At the r2SCAN meta-GGA level, ScIr<sub>3</sub>B<sub>2</sub> (P6/mmm) (remark: the magnetic order is undecided) shows a net moment of 0.1 μB/atom. At the HSE06 hybrid DFT level, Sr<sub>2</sub>YSbO<sub>6</sub> (Fm-3m) shows a computed band gap of 5.5 eV.